The point defect $\mathrm{K_{i}}$ in Al$_{7}$BN$_{8}$ in Cm, no. 8 (chemically ordered alloy) was studied in DFT-HSE06 (remark: a lower state may be missing; the guest may have taken a host atom's site; the carriers may be the host's own; the host's gap may be too narrow; this method missed its lab check), where its (1+/0) charge transition level above the VBM equals 3.65 eV and its (1+/0) charge transition level below the CBM equals 1.39 eV.

An In atom (bonded to 5 O; to 6 O without the defect; 3.54 Å from the defect) at an O vacancy (charge 0; the missing O was bonded to 2 Ga; nearest metals Ga at 1.6 Å, Ga at 1.7 Å, Ga at 2.6 Å, In at 3.3 Å and In at 3.5 Å) in amorphous In-Ga oxide (In:Ga = 1:2) was studied in HSE06 on r²SCAN geometries (remark: such values missed their lab check, which had only other elements; a learned potential made the glass), where its ¹¹⁵In quadrupole coupling C_Q (eQV_zz/h) equals 300 MHz.

Within PBEsol ΔSCF on r²SCAN+rVV10 geometries, a surface Zn atom (bonded to O and 2 F, and to Cl of the adsorbate; 0.1 Å below the adsorbate-free surface's top heavy atom) beside reacted TaCl5 (split into Cl4Ta (on F, O and Zn) and Cl (on Zn)) on fluorinated wurtzite-phase ZnO(10$\bar{1}$0) carrying 11.9 F/nm² (adsorbate coverage of 0.75 per nm²) (remark: its lab check passed, but had no case like this; the surface is metastable, as it has a lower form; other products may be lower) is found to have a Zn 2p3/2 BE shift from the substrate signal of 1.09 eV.

Randomly distributed Mg_Ti substitutional defects in titanium disilicide in Fddd, no. 70 (11.9 defects per 100 lattice sites, i.e. 36% of the Ti sublattice) was studied in DFT-PBEsol, where its DOS at E$_{F}$ equals 0.41 states/(eV atom).

Within DFT-r2SCAN, an O atom (bonded to 2 Ga and 1 Zn; 3.47 Å from the defect) at an O vacancy holding one H (charge -1; as H on metal; the missing O was bonded to 1 In, 2 Ga and 1 Zn; nearest metals Zn at 1.6 Å, Ga at 2.0 Å, Ga at 2.1 Å, In at 2.5 Å and Ga at 2.9 Å) in a-InGaZnO (In:Ga:Zn = 2:3:1) (remark: not checked against measurements; a learned potential made the glass; it may ionize in a larger cell; metals trap two of the electrons, and in HSE06 such forms are almost never as stable as charge +1; without the cell's charged background, about 0.2 eV higher per unit of positive charge; with the core hole its sign may differ) is found to have an initial-state O 1s core-level binding energy shift relative to the O average in the defect-free film of -0.57 eV and a defect-induced initial-state shift in the O 1s binding energy of the same atom of -0.15 eV.

Within rev-vdW-DF2//r²SCAN+rVV10, the ligand transfer F* + AlCl2(CH3) → Cl* + AlFCl(CH3), which hands Cl to a top In atom (originally bonded to 6 F) on InF3(01-12) (1.17 nm² cell) (remark: not checked against measurements) is found to have a pre-reaction adsorption energy, negative for a bound state of -2.19 eV.

Within DFT-HSE06, F on O's site next to Zr on Y's site in cubic Y2O3 in Ia-3 (charge +1, spin 1/2, on the Y site with 6 O at a mean 2.28 Å, about C1 symmetry, nucleus: Y with 6 O at 2.24 to 2.33 Å, 3.62 Å from the atom with the most spin) (remark: hardly checked against measurements for such a metal; the isotropic part lacks core polarization) is found to have an A$_{iso}$(⁸⁹Y) of -2.10 MHz and an Y-89 axial HFCC b (A∥ = a$_{iso}$ + 2b) of -1.46 MHz.

the polar Pca2₁ phase of HfO$_{2}$ with 3.12 cat.% Al and 3.12 cat.% P (stress-free, single Hf$_{30}$AlPO$_{64}$ special quasirandom structure, collective polarization reversal through the Pbcm intermediate with oxygen crossing the cation planes) was studied in DFT-r2SCAN (remark: the same calculation in r2SCAN+rVV10 missed its lab check; a more distorted form of the stress-free polar phase is lower; real films switch at far lower fields), where its ideal coercive field from the steepest point of the switching energy profile, forward equals 34.8 MV/cm and its theoretical intrinsic coercivity from the steepest slope of the polarization-reversal path, backward equals 35.7 MV/cm.

The ($\mathrm{Zr_{Hf}}$–$\mathrm{V_{O}}$) defect complex in baddeleyite-type hafnium oxide (charge -2, on the O site with 4 Hf at 2.14 to 2.25 Å, atom: Zr with 6 O at 2.11 to 2.30 Å, part of the defect) was studied in HSE06 ΔSCF on r²SCAN geometries (remark: such values missed their lab check, which had only other elements; the ground state's spin is unsure), where its Zr 3d BE shift referenced to the zirconium-on-hafnium defect with charge 0 equals -3.51 eV.

Within r²SCAN+rVV10//rev-vdW-DF2, the reaction Ti(CH3)2Cp2* → Ti(CH2)(CH3)Cp2* + H* on Si/Ti-terminated Ti5Si3(0001) (remark: the same calculation in rev-vdW-DF2 missed its lab check; run without spin, with rev-vdW-DF2's change with spin added; the program warned about an electronic state; only an estimate, as no saddle converged) is found to have an activation barrier relative to the adsorbed reactant of 0.71 eV and a saddle-point energy with respect to the gaseous reactant of -1.22 eV.

An In atom (bonded to 5 O; 3.86 Å from the defect) at an O vacancy (charge +2; the missing O was bonded to 1 In and 2 Ga; nearest metals In at 1.8 Å, Ga at 2.2 Å, Ga at 2.5 Å, In at 3.2 Å and Ga at 3.5 Å) in a-InGaZnO (In:Ga:Zn = 1:4:1) was studied in DFT-r2SCAN (remark: such values missed their lab check, which had only other elements; a learned potential made the glass; includes a lasting rearrangement of the glass), where its ¹¹⁵In quadrupole coupling C_Q (eQV_zz/h) equals 257 MHz and its quadrupole asymmetry parameter η equals 0.33.

Within LAK on r²SCAN geometries, a Ga atom (bonded to 5 O; 2.57 Å from the defect) at interstitial H (charge +1; as a hydroxyl; nearest metals Ga at 2.4 Å, Ga at 2.6 Å, Ga at 2.8 Å, In at 3.1 Å and Zn at 3.1 Å) in a-InGaZnO (In:Ga:Zn = 2:1:1) (remark: such values missed their lab check; a learned potential made the glass) is found to have a ⁷¹Ga quadrupolar coupling constant C_Q of 9.0 MHz.